## sapphire (Al2O3), interstitial nitrogen diffusion, path: the lowest for long-range travel, charge +3
DFT-PBEsol results
remark: depends on the cell's size; not checked against measurements
barrier height for migration: 2.79 eV
activation volume for migration (positive when the barrier increases with pressure): 5.1 Å^3
rate of change of the diffusion barrier with equibiaxial tensile strain in the (001) plane: -291 meV/%
minimum strain derivative of the migration barrier over orientations, uniaxial stress along [100] (tensile strain positive): -141 meV/%
maximum strain derivative of the migration barrier over orientations, uniaxial stress along [100] (tensile strain positive): -40 meV/%

## GaN (P63mc), hexagonal wurtzite, one-dimensional strain perpendicular to (0001), lateral cell dimensions kept constant
HSE06 on r2SCAN geometries results
remark: on a coarse k-mesh that may miss the band edges
energy gap E_g at the strain of maximum r2SCAN stress: 1.74 eV

## Ga dangling bond with two As and one O back-bond near the Al2O3/Ga-terminated GaAs(001) interface, 0.5 Å into the GaAs from interface 2, the lower cation-terminated (001) face of GaAs against Al2O3, total charge 0, reaction: among the atoms of Ga• + HCl, a step that breaks Ga-As, O-Al, O-Al and O-H and forms Ga-H, Al-O and O-Al
HISS results
remark: one path at one site in one model; an end point may not be fully relaxed; may include a change elsewhere in the stack; not checked against measurements
reaction energy from isolated reactants to isolated products: 0.71 eV

## melt-quenched amorphous InGaZnO4 (quench rate 3 K/ps), O atom (bonded to 2 Ga and 1 Zn at 1.89 to 2.02 Å), quenched sample no. 3, free of defects
r2SCAN with semicore states results
remark: such values missed their lab check; a learned potential made the glass
¹⁷O C_Q: -1.81 MHz

## Ag (Fm-3m), Pd on Ag's site at the top of the slip by 1/6[11-2] on (111)
DFT-r2SCAN results
remark: not checked against measurements
segregation energy at the site closest to the fault plane (negative = bound): 0.032 eV
E_seg at the most stable site near the fault, negative for binding: -0.002 eV
Δγ per 1% of sites (dilute random solution estimate): 1.1 mJ/m²

## an O vacancy with added H near the interface of amorphous SiO2 on amorphous InGaZnO4, 6.4 Å into the amorphous InGaZnO4 from interface 1
HISS results
remark: one site in one model; one charge is only metastable; the glass itself may hold the carrier; the passivant doesn't stay bonded at the defect; includes a wider rearrangement of the stack; an unsure charge correction; the same calculation in HSE06 missed its lab check
trap energy E_T − E_V for the +3/+1 transition, with respect to the a-InGaZnO4 valence band: 3.62 eV

## Σ3 (552)/(112) [1-10] asymmetric tilt GB in bcc Fe
RPBE results
remark: the same calculation in r2SCAN missed its lab check
specific grain boundary energy: 1.502 J/m2

## reaction OH* → H* + O* on Ni/Si-terminated NiSi(010) (axes b < a < c)
optB88-vdW//rev-vdW-DF2 results
remark: not checked against measurements
Δ_rE for separately adsorbed species: -0.56 eV

## In-Zn-O in the amorphous phase (In:Zn at. ratio 1:3), Zn atom (neighbours O at 1.89, 1.98, 2.03 and 2.06 Å; H at 1.98 Å; nearest metal Zn at 2.95 Å; 1.98 Å from the defect) at interstitial H (charge 0; as H on metal; nearest metals Zn at 1.8 Å, Zn at 2.0 Å, In at 2.3 Å, In at 3.0 Å and Zn at 3.1 Å)
LAK on r2SCAN geometries results
remark: a learned potential made the glass; the structure isn't a minimum in HSE06; the isotropic part lacks core polarization; this form is never the stable one in HSE06
isotropic value of the ⁶⁷Zn hyperfine A tensor: -31.1 MHz
smallest-magnitude principal component of the zinc-67 hyperfine interaction: -23.7 MHz
intermediate-magnitude principal value of the ⁶⁷Zn hyperfine tensor: -31.8 MHz
largest-magnitude principal value of the ⁶⁷Zn hyperfine tensor: -37.8 MHz

## polar orthorhombic (Pca21) HfO2 with Al on 6.25% of the cation sites, Sc on 6.25% of the cation sites and compensating vacancies on 3.12% of the O sites, stress-free, one quasi-random Hf28Al2Sc2O62 cell, single domain, axis 1 the long one and 3 along the polarization as counted from fluorite
DFT (LDA) results
remark: not checked against measurements; the polar phase is strongly distorted
C44: 61 GPa
C55: 63 GPa
C66: 75 GPa

## clean Cu(111) vs. amorphous SiO2 with 4.1 OH/nm², initial uptake of MoCl5 after the inhibitor 3-hexyne (100 Pa; a full layer wherever it stays), at 10 Pa precursor
transition-state theory on r2SCAN+rVV10 (no better than guessing on published processes) results
remark: this method missed its lab check on sticking probabilities; first steps on ideal surfaces, not a film's selectivity; one patch of a glass that a learned potential made; the slab has a lower form; this approach missed its lab check on selectivity; uptake on Cu(111) is rough; uptake on SiO2 may be too low
log10 of the uptake rate ratio of Cu(111) to SiO2 at 250 °C: 1.0

## gas-phase reaction Ta((CH3)3CN)(N(CH3)2)3 → Ta((CH3)3CN)(CH3NCH2)(N(CH3)2) + HN(CH3)2
ωB97M(2)//PBE0-D3(BJ) results
remark: the same calculation in ωB97M-V missed its lab check on main-group barriers; the saddle lies below the separated products
single-step activation enthalpy at 298 K: 159.4 kJ/mol

## the gas-phase dissociative electron attachment e⁻ + SiH3(SiMe3) → SiH3⁻ + SiMe3
CCSD(T)//ωB97X-D3(BJ) results
remark: not checked against measurements
0 K thermochemical threshold energy: 1.97 eV

## vacuum-separated Hf0.5Zr0.5O2 (112) slab containing 8 cation planes and constructed from the tetragonal structure (space group P42/nmc), indexed with a = 3.6 Å, b = 3.6 Å, c = 5.2 Å, alternating Hf/Zr planes, (2×1) surface cell, unpassivated
one-shot HSE06 on r2SCAN+rVV10 orbitals and geometries results
remark: not checked against measurements; it may have no barrier to the lower form; only metastable
E_surf (mean of both faces): 1.60 J/m2
energy above the bulk monoclinic (P21/c) polymorph: 583.2 meV per cation

## isolated system of one neutral chlorine atom and one neutral germanium atom, lowest electronic state found, head-on collision, vs. center-of-mass energy
scalar-relativistic LDA results
remark: not checked against measurements
distance of closest approach at 1000 eV: 0.510 Å
distance of closest approach at 3000 eV: 0.3378 Å

## AlSb, substitutional silicon on the antimony site, 1×10²⁰ cm⁻³ of defects in the -1 charge state, neglecting phonon-carrier scattering
HSE06 (partly with r2SCAN force constants) + T-matrix and Boltzmann transport results
remark: the same calculation in r2SCAN missed its lab check on dopants that give free carriers; the defect's scattering is probably a little low
mean phonon-defect scattering rate τ⁻¹ at 0.5 THz from the force-constant perturbation V_K alone: 0.00087 ns⁻¹
mean phonon-defect scattering rate τ⁻¹ at 1 THz from the force-constant perturbation V_K alone: 0.026 ns⁻¹
mean phonon-defect scattering rate τ⁻¹ at 1.5 THz from the force-constant perturbation V_K alone: 0.43 ns⁻¹
mean phonon-defect scattering rate τ⁻¹ at 2 THz from the force-constant perturbation V_K alone: 2.3 ns⁻¹
mean phonon-defect scattering rate τ⁻¹ at 3 THz from the force-constant perturbation V_K alone: 2.6 ns⁻¹